The Pb_In defect in rhombohedral indium aluminum oxide InAlO3 (space group R32) (1 of 8 replaced) was studied in PBEsol, where its total spin moment per cell equals 0.924 μ_B and its largest atomic spin magnetic moment equals 0.219 μ_B.

Within PET-OMAD-S (machine-learned potential), the V_N^0 defect (site 2 of 4) in trigonal tungsten molybdenum nitride WMoN2 (space group P3m1) (32-atom cell, chemical potentials of the pure elements) is found to have a defect formation enthalpy ΔH_f of 1.6 eV.

Within r2SCAN, the V_Cu^0 defect in monoclinic copper indium gallium oxide Cu2InGaO4 (space group C2/m) (32-atom cell, chemical potentials of the pure elements) is found to have a defect formation enthalpy ΔH_f of 1.1 eV.

Within r2SCAN, the Se_As defect in a sheet of In2AsBi (with 25% selenium) is found to have a density of states N(E) averaged over approximately E_F ± 0.4 eV of 0.197 states/eV per atom.

SiGe3N4O2 (space group P1) was studied in r2SCAN, where its ΔH_mix relative to Ge2N2O (Cmc21) and Si2N2O (Cmc21) equals 1.954 meV per atom.

Within r2SCAN, a monoclinic LiAsSe2(110) slab (space group C2/m) (film 16.3 angstroms in thickness) is found to have an E_vac − E_VBM of 5.1 eV.

The V_La^0 defect in tetragonal LaB5C (space group P4mm) (supercell of 56 atoms) was studied in PBE, where its mean radial displacement of the defect's first coordination shell (positive outward) equals -0.015 angstrom and its maximum host-atom displacement Δr_max equals 0.022 angstrom.

The (100) facet of monoclinic Nb5V2 intermetallic (space group C2/m) (film 9.3 angstroms in thickness) was studied in r2SCAN (remark: doubtful: it includes the strain energy of another functional's geometry), where its surface energy equals 2.3 J m-2.

ScAlBr2Cl4 (space group P-1) was studied in MS2 (remark: doubtful: it includes the strain energy of another functional's geometry), where its formation enthalpy equals -1.7 eV per atom.

hexagonal NbCu intermetallic (space group P6_3/mmc) was studied in PBE (remark: doubtful), where its density of states N(E) averaged over approximately E_F ± 0.2 eV equals 0.610 states/eV per atom and its average Fermi velocity equals 2.855 10⁵ m/s.

The V_Ti^0 defect in monoclinic PtTiSe2Te2 (space group Pm) (24-atom cell, chemical potentials of the pure elements) was studied in rev-vdW-DF2 (remark: doubtful: it includes the strain energy of another functional's geometry), where its defect formation enthalpy ΔH_f equals 3.5 eV.

In substituting for Sn in A15 Nb3Sn (space group Pm-3n) (1 in 8) was studied in r2SCAN, where its density of states N(E) averaged over approximately E_F ± 0.4 eV equals 1.125 states/eV per atom.